Simulation summary

| Formula | Space group | System | Method | Result |
|---|---|---|---|---|
| cubic HfNiGe | F$\bar{4}$3m | (1 1 0) facet, spin-paired calculation | r2SCAN | surface formation energy 2.4 J m⁻² |
| tetragonal Al$_{2}$CS | I$\bar{4}$2d | - | r2SCAN | volume per atom 15 Å^3/atom |
| Cs4SnO4 | Fddd | - | r2SCAN | net magnetization 0.0 Bohr magnetons per atom |
| tetragonal SrZn$_{2}$Sb$_{2}$ | I4/mmm | (1 0 5) facet | r2SCAN+rVV10 | surface formation energy 0.5 J m⁻² |
| tetragonal Pt$_{2}$Ag$_{4}$Zn | I4/mmm | - | r2SCAN | net magnetization 0.0 Bohr magnetons per atom |
| monoclinic Sr$_{2}$ZnSb$_{2}$ | Pm | - | HSE06 | calculated band-gap energy 0.0 eV |
| trigonal La$_{14}$Ti$_{12}$O$_{45}$ | P$\bar{3}$ | (0001) facet | r2SCAN | ionisation energy 5.2 eV |
| Tb2BeGe2 | P4/mbm | - | r2SCAN | density ρ 7.74 g/cm³; E$_{hull}$ (compound itself excluded from the hull) 218 meV atom⁻¹; total DOS at the Fermi energy 0.30 per eV per atom |
| CaMg2Sb2 | P-3m1 | - | HSE06 | enthalpy of formation -0.8 eV atom⁻¹ |
| tetragonal ZnPtO$_{2}$ | P4$_{2}$/mmc | - | r2SCAN, quasi-harmonic to first order | r2SCAN-calculated mean Grüneisen constant at 300 K 0.60; r2SCAN thermal pressure coefficient at 300 K 1.55 MPa/K |
| Mg5Pd5Sb | R3m | - | r2SCAN+rVV10 | enthalpy of formation -0.6 eV atom⁻¹ |
| K2GaAlSn4 | P21 | - | r2SCAN | net magnetization 0.0 Bohr magnetons per atom |